compound	system	functional	remark	result
gas-phase oxidative addition of GeH<sub>4</sub> to Rh(acac) to form RhH(GeH<sub>3</sub>)(acac)	acac: acetylacetonate	ωB97X-D3(BJ)	a ground state's spin is unsure	Hirshfeld stockholder charge of the first reactant's rhodium atom 0.36 e
the gas-phase oxidative addition Rh(CH2CHCH2)(CO)2 + N2H4 → Rh(CH2CHCH2)(NH2)2(CO)2	-	ωB97X-D3(BJ)	-	Hirshfeld stockholder charge of the first reactant's rhodium atom 0.16 e; d(N–N) of the reacting bond in the second reactant 1.42 Å; N-N Mayer bond order (reacting bond, second reactant) 1.08; q<sub>Hirshfeld</sub>(N) at the reaction site in reactant 2 -0.23 e